Simulation summary

N4 Ta1 Zr4 (space group I4/m, No. 87), (001) facet | r2SCAN+rVV10 | E_surf: 1.97 J/m²
In1 La5 Se4 (space group I4/m, No. 87), (100) facet | r2SCAN+rVV10 | E_surf: 0.91 J/m²